Computed values

LuNbO4 (I4_1/amd), (110)-oriented surface, 10.1 Å film | DFT (PBEsol) | average nearest-neighbour interatomic distance 1.902 angstrom | vertical distance between the film's topmost and bottommost nuclei 9.578 angstrom | smallest interatomic separation 1.830 angstrom
L10 CoPt, (110)-oriented surface, 7.5 Å film | DFT (PBE) | mean density of states in a window of roughly ±0.2 eV centred on EF 1.465 states/eV per atom | near-EF spin polarization -64.27 % | largest local spin magnetic moment μ_spin 2.016 μB
Cr3Ge (Pm-3n), neutral Cr vacancy, 32-atom cell | DFT (PBEsol) | mean density of states in a window of roughly ±0.4 eV centred on EF 0.766 states/eV per atom | near-EF spin polarization 1.08 % | cell spin magnetic moment 0.732 μB | largest local spin magnetic moment μ_spin 0.604 μB
2H-WTe2 (P6_3/mmc), free-standing 2D crystal, 1 layer | PET-OMat-S (machine-learned potential) (remark: doubtful: it includes the strain energy of another functional's geometry) | ΔHf -0.1 eV atom⁻¹